Computed values

| Crystal | Case | Method | Remark | log10 of the uptake selectivity for Si3N4 over SiO2 (ratio of rates) at 150 °C | log10 of the uptake selectivity for Si3N4 over SiO2 (ratio of rates) at 250 °C | log10 of the uptake selectivity for Si3N4 over SiO2 (ratio of rates) at 350 °C |
|---|---|---|---|---|---|---|
| amorphous Si3N4 with 4.3 NH2/nm² and 4.3 NH/nm² vs amorphous SiO2 with 4.1 OH/nm² | initial uptake of methoxo(methyl)bis(methylcyclopentadienyl)hafnium with no inhibitor, precursor at 10 Pa | transition-state theory on r2SCAN+rVV10 (no better than guessing on published processes) | this method missed its lab check on sticking probabilities; first steps on ideal surfaces, not a film's selectivity; one patch of a glass that a learned potential made; the reference surface relaxed to a lower form; the slab has a lower form; this approach missed its lab check on selectivity | -8.4 | -7.8 | -6.8 |